Calculated properties

compound & symmetry & case & theory & remark & result \\
\hline
TiGeSi & C2/c, monoclinic & +2% strain applied along the [001] axis & MACE-MPA-0 (machine-learned potential) & - & E_strain 4.977 meV/atom; σ (uniaxial, tension positive) 5.235 GPa \\
lead bismuth tin oxide (PbBi₂SnO₆) & R3, rhombohedral & +2% biaxial (101̄0) strain at constant perpendicular cell length & MACE-MPA-0 (machine-learned potential) & - & E_strain 5.329 meV/atom; average in-plane stress (tensile positive) 2.357 GPa \\
Ru2FeNi & C2/m & -1.2% biaxial strain in the (001) plane & MACE-MPA-0 (machine-learned potential) & - & E_strain 3.980 meV/atom; average in-plane stress (tensile positive) -4.244 GPa \\
rhenium molybdenum oxide (ReMoO₆) & P4/mmm, tetragonal & +2% strain applied along the [100] axis & DFT (PBEsol) & doubtful & E_strain 9.615 meV/atom \\
tin copper oxide (SnCuO₂) & - & freestanding sheet, uniaxial strain of +4.5% in the sheet plane, transverse to the shortest primitive vector & SevenNet-l3i5 (machine-learned potential) & - & E_strain 10.02 meV/atom; in-plane uniaxial stress (+ tensile, − compressive) 1.895 N/m \\
Ni-Pd compound Ni₅Pd₃ & I4/mmm, tetragonal & +1% biaxial (001) strain at constant perpendicular cell length & MEAM (force field) & - & E_strain 3.088 meV/atom; average in-plane stress (tensile positive) 3.806 GPa \\
ordered Si₀.₅Sn₀.₅ & Pmma, orthorhombic & -2.4% biaxial (001) strain at constant perpendicular cell length & DFT-LDA & - & E_strain 13.97 meV/atom; average in-plane stress (tensile positive) -3.909 GPa \\
Li₂HgGeO₄ & C222₁, orthorhombic & ε = +3% along [010], all other strain components zero & DFT (PBE) & - & E_strain 3.990 meV/atom; σ (uniaxial, tension positive) 3.160 GPa \\
HfSiO4 & I-4m2 & -0.75% biaxial strain in the (001) plane & RPBE & - & E_strain 1.250 meV/atom; average in-plane stress (tensile positive) -2.281 GPa \\
calcium copper oxide (CaCu₂O₂) & I4₁/amd, tetragonal & +2% biaxial (001) strain at constant perpendicular cell length & DFT (PBE) & - & E_strain 2.427 meV/atom \\
Bi8Te9 & R-3m & +2% biaxial strain in the (0001) plane & GFN1-xTB (tight binding) & - & E_strain 3.635 meV/atom; average in-plane stress (tensile positive) 0.959 GPa \\
Zn₃Bi₂S₂Cl₈ & C2/m, monoclinic & ε_biax = -1.5% in the (001) plane & PBE+D3(BJ) & - & E_strain 3.004 meV/atom; average in-plane stress (tensile positive) -1.101 GPa \\
TlSe-type InGaSe2 & I4/mcm & +1.5% biaxial strain in the (110) plane, other dimensions held & DFT (PBEsol) & - & E_strain 2.690 meV/atom; average in-plane stress (tensile positive) 1.226 GPa \\
ordered Sn₀.₂Ge₀.₈S₀.₂Te₀.₈ & R3m, rhombohedral & +1.5% biaxial (112̄0) strain at constant perpendicular cell length & rev-vdW-DF2 & - & E_strain 3.046 meV/atom; average in-plane stress (tensile positive) 1.240 GPa \\
ordered VSe₁.₅Te₀.₅ & - & freestanding sheet, +1.2% in-plane biaxial strain & MACE-MPA-0 (machine-learned potential) & - & E_strain 2.497 meV/atom; avg. in-plane σ2D (tension > 0) 1.000 N/m \\
Mn-Co compound MnCo & P6̄m2, hexagonal & -3% strain applied along the [0001] axis & MEAM (force field) & - & E_strain 6.193 meV/atom; σ (uniaxial, tension positive) -5.742 GPa \\
ordered Hf₀.₂₅Zr₀.₇₅C & P4/mmm, tetragonal & ε_biax = +0.5% in the (001) plane & PET-MAD-S 1.6 (machine-learned potential) & - & E_strain 1.003 meV/atom; average in-plane stress (tensile positive) 2.458 GPa \\
HgZnO2 & Cmmm & +2.4% uniaxial strain along [100] & DFT-LDA & - & E_strain 1.565 meV/atom; σ (uniaxial, tension positive) 1.599 GPa \\
CsRbFCl & P4mm, tetragonal & +0.5% strain applied along the [110] axis & DFT (PBE) & - & E_strain 0.041 meV/atom; σ (uniaxial, tension positive) 0.132 GPa \\
GeSi3 & P2/m & +1% uniaxial strain along [100] & Tersoff (force field) & - & E_strain 1.053 meV/atom; σ (uniaxial, tension positive) 1.635 GPa \\
Al₆PAs₃Sb₂ & Pmm2, orthorhombic & +1.2% strain applied along the [010] axis & DFT-LDA & - & E_strain 1.012 meV/atom; σ (uniaxial, tension positive) 1.155 GPa \\
tungsten chromium silicide (WCrSi₄) & Cmmm, orthorhombic & ε_biax = +1.6% in the (001) plane & DFT-LDA & doubtful & E_strain 10.70 meV/atom \\
ordered Ga₀.₅Al₀.₅P₀.₇₅As₀.₂₅ & Amm2, orthorhombic & ε = +2.4% along [010], all other strain components zero & PBEsol+D3 & - & E_strain 5.584 meV/atom; σ (uniaxial, tension positive) 3.569 GPa \\
ordered Ge₀.₂₅Si₀.₇₅O₂ & C2, monoclinic & +1.2% strain applied along the [010] axis & rigid-ion Morse (force field) & - & E_strain 0.272 meV/atom; σ (uniaxial, tension positive) 0.479 GPa \\